Formula & Case & Functional & Remark & Result \\
\hline
reaction Ru(tmm)(CO)3* → Ru(tmm)(CO)2* + CO* on Al-terminated RuAl(100) precovered with 16.1 H per nm² & 1.61 nm² cell, tmm: trimethylenemethane & harmonic transition-state theory on optB88-vdW//rev-vdW-DF2 & the same calculation in rev-vdW-DF2 missed its lab check on clean surfaces' barriers; may be too fast, as any rise to the separated fragments isn't counted & base-10 logarithm of the forward reaction rate constant in s⁻¹ at 200 °C 11.5; base-10 logarithm of the forward reaction rate constant in s⁻¹ at 300 °C 11.6; base-10 logarithm of the forward reaction rate constant in s⁻¹ at 400 °C 11.7; log10(s_r) at 300 °C, with s_r the reactive sticking coefficient without blocking by the layer 0.0 \\
the reaction NH3* → NH2* + H* on Ir(211) precovered with 1.6 (Cp) per nm² & 1.82 nm² cell & harmonic transition-state theory on RPBE//rev-vdW-DF2 & - & base-10 logarithm of the forward reaction rate constant in s⁻¹ at 200 °C 4.0; base-10 logarithm of the forward reaction rate constant in s⁻¹ at 300 °C 5.5; base-10 logarithm of the forward reaction rate constant in s⁻¹ at 400 °C 6.6; 300 °C reverse rate constant per site at unit coverages, log10(k/s⁻¹) 0.0 \\
reaction Sc(CH3NCH2)(N(CH3)2)2* → Sc(N(CH3)2)2* + CH3NCH2* on Sc/Si-terminated ScSi(010) (axes c < a < b) & - & harmonic transition-state theory on rev-vdW-DF2 & this method missed its lab check on barriers; further bonds break past the saddle & base-10 logarithm of the forward reaction rate constant in s⁻¹ at 200 °C -4.8; base-10 logarithm of the forward reaction rate constant in s⁻¹ at 300 °C -1.5; base-10 logarithm of the forward reaction rate constant in s⁻¹ at 400 °C 0.8; 300 °C reverse rate constant per site at unit coverages, log10(k/s⁻¹) 11.6 \\
surface decomposition Mo(CO)* → Mo* + CO* on β-phase Mo2N(001) terminated by both Mo and N & - & harmonic transition-state theory on optB88-vdW//rev-vdW-DF2 & the same calculation in rev-vdW-DF2 missed its lab check on barriers; an earlier saddle may be higher & base-10 logarithm of the forward reaction rate constant in s⁻¹ at 200 °C 10.4; base-10 logarithm of the forward reaction rate constant in s⁻¹ at 300 °C 11.0; base-10 logarithm of the forward reaction rate constant in s⁻¹ at 400 °C 11.3; 300 °C reverse rate constant per site at unit coverages, log10(k/s⁻¹) 11.7 \\
(CH3)3CNH2* dissociation to CH3C(CH2)(CH3)NH2* + H* on C2H5/Ru(0001) with 4.9 C2H5 species/nm² & A = 1.02 nm² & harmonic transition-state theory on r²SCAN+rVV10//rev-vdW-DF2 & the same calculation in rev-vdW-DF2 missed its lab check on clean surfaces' barriers; the layer rearranges into a higher form than its reference, and a lower one may exist; the layer has a lower arrangement that the search missed; the search may have missed a lower arrangement of the layer; may be too fast, as any rise to the separated fragments isn't counted & base-10 logarithm of the forward reaction rate constant in s⁻¹ at 200 °C 6.1; base-10 logarithm of the forward reaction rate constant in s⁻¹ at 300 °C 7.2; base-10 logarithm of the forward reaction rate constant in s⁻¹ at 400 °C 7.9 \\
fragmentation of surface-bound Si3H8 into SiH3SiH2 and SiH3 adsorbates on Si-terminated TaSi2(10-12) after preadsorption of 15.7 × 10¹⁴ F atoms/cm² & A = 1.53 nm² & harmonic transition-state theory on RPBE//rev-vdW-DF2 & the surface itself rearranges; the layer rearranges into a lower form than its reference; an adsorbed state may be short-lived; it may split as it lands; the layer has a lower arrangement that the search missed; counts from the reactant's rearranged layer; the search may have missed a lower arrangement of the layer; may include a further rebuilding of the surface; no saddle, and the path may rise further; the reactant is unbound in this method, so this means little & base-10 logarithm of the forward reaction rate constant in s⁻¹ at 200 °C -8.9; base-10 logarithm of the forward reaction rate constant in s⁻¹ at 300 °C -4.8; base-10 logarithm of the forward reaction rate constant in s⁻¹ at 400 °C -1.9 \\
AlCl* dissociation to Al* + Cl* on P-precovered (7.9 nm⁻²) Al/Rh-terminated RhAl(110) & A = 1.01 nm² & harmonic transition-state theory on RPBE//rev-vdW-DF2 & the surface itself rearranges; the layer rearranges into a lower form than its reference; the layer has a lower arrangement that the search missed; the barrier may be too high, as the path starts above the reactants' lowest state; counts from the reactant's rearranged layer; the top may be too high, as its layer is in a higher form than the reactant's; the search may have missed a lower arrangement of the layer & base-10 logarithm of the forward reaction rate constant in s⁻¹ at 200 °C -10.2; base-10 logarithm of the forward reaction rate constant in s⁻¹ at 300 °C -6.2; base-10 logarithm of the forward reaction rate constant in s⁻¹ at 400 °C -3.4 \\
the reaction W(CH3)6* → W(CH3)5* + CH3* on Si-terminated tetragonal WSi2(112) precovered with 4.8 I per nm² & 1.24 nm² cell & harmonic transition-state theory on RPBE//rev-vdW-DF2 & the barrier may be too high, as the path starts above the reactants' lowest state; the surface itself rearranges; the layer rearranges into a higher form than its reference, and a lower one may exist; the path may rise further; only an estimate, as no saddle converged; may be too fast, as any rise to the separated fragments isn't counted; the reactant is unbound in this method, so this means little & base-10 logarithm of the forward reaction rate constant in s⁻¹ at 200 °C -9.3; base-10 logarithm of the forward reaction rate constant in s⁻¹ at 300 °C -5.6; base-10 logarithm of the forward reaction rate constant in s⁻¹ at 400 °C -3.0 \\